Simulation summary

Task: estimate the r2SCAN+rVV10 result for SrMg2P2 (space group No. 164).
Answer: κ_lat along the a axis at 300 K from the phonon Boltzmann equation in r2SCAN 8.41 W/m-K, κph(300 K) parallel to b from the Peierls–Boltzmann equation at the r²SCAN level 8.41 W/m-K, c-axis phonon thermal conductivity κph at T = 300 K (Boltzmann transport equation, r²SCAN meta-GGA) 6.77 W/m-K, r2SCAN BTE mean free path Λ50 at 50% thermal conductivity accumulation at 300 K 52.3 nm, isotope-pure κph at T = 300 K, averaged over directions (BTE, r2SCAN) 7.97 W/m-K and four-phonon contribution to the total scattering rate of heat-carrying phonons at 300 K (BTE, r2SCAN) 3.8 %